Calculated properties

Crystal  Space group  Theory  Remark  Formation energy [eV per atom]  experiment
Al₄Sr  #139  SevenNet-l3i5 (machine-learned potential)  -  -0.07  -
RhNaCs₂Cl₆  #164  HSE06 hybrid DFT  doubtful: it includes the strain energy of another functional's geometry  -1.62  -
BaTaBiO6  P312  DFT (PBEsol)  -  -2.20  -
In₃RhIrTi₃  #174  r²SCAN+SOC  -  -0.59  -
Pb₂BeMgAs₄  #82  DFT-LDA  -  -0.06  -
Mn₂GeSe₄  #65  AM05  not the ground state; doubtful: it includes the strain energy of another functional's geometry  -0.23  -
MgBa₂As₂  #36  PBEsol+D3(BJ)  doubtful: it includes the strain energy of another functional's geometry  -1.05  -
RhScMg  #107  HSE06 hybrid DFT  -  -0.75  -
TiZrSSe3  P3m1  BEEF-vdW  -  -1.12  -
Al₄Ir₅Hf  #123  vdW-DF2  -  -0.96  -
InZnSr₄  #123  HSE06 hybrid DFT  -  -0.22  -
Pt2CuAl  Pmmm  AM05  -  -0.69  -
AgCuBeSiS₄  #82  r2SCAN meta-GGA  -  -0.65  -
Mg₃SrSi₂  #224  HSE06 hybrid DFT  doubtful: it includes the strain energy of another functional's geometry  -0.05  -
AlVSc₂N  #123  DFT (PBEsol)  -  -0.96  -
ordered Hg₀.₅Zn₀.₅Se  #160  DFT (PBEsol)  -  -0.41  -
D022 TiAl3  I4/mmm  rev-vdW-DF2  -  -0.41  formation enthalpy -34 kcal/mol, or -0.369 eV/atom
MgBa₂N₆C₆O₆  #148  DFT (PBEsol)  -  -1.30  -
In₂Zn₂YLa  #164  r2SCAN meta-GGA  -  -0.58  -
ordered AlP₀.₅As₀.₂₅Sb₀.₂₅  #156  DFT (PBEsol)  -  -0.37  -
Al₃ZnTi₂  #194  DFT (PBEsol)  -  -0.34  -
ordered Sc₀.₈In₀.₂N  #71  r2SCAN meta-GGA  -  -1.72  -
KICl₂ (potassium dichloroiodate)  #194  SCAN+rVV10  -  -1.35  -
AgPt₃Pd  #15  HSE06 hybrid DFT  -  0.00  -
ordered RbSbS₀.₅Se₁.₅  #1  r2SCAN meta-GGA  -  -0.83  -
Zr₂HfLi₃Se₆  #162  DFT (PBEsol)  -  -1.38  -
CaMgSc4In6  C2/m  optB88-vdW  doubtful: it includes the strain energy of another functional's geometry  -0.35  -
Zn₂As₂O₇ (zinc pyroarsenate)  #12  HSE06 hybrid DFT  -  -1.39  -
SnZnAu₂S₃Se  #1  DFT (PBEsol)  -  -0.27  -
CdMn₃Te₄  #215  r2SCAN meta-GGA  not the ground state  -0.56  -
SnPbSSe  #160  r2SCAN meta-GGA  -  -0.54  -
ordered Ba₀.₂₅Sr₀.₇₅ClBr  #107  DFT (PBEsol)  -  -2.45  -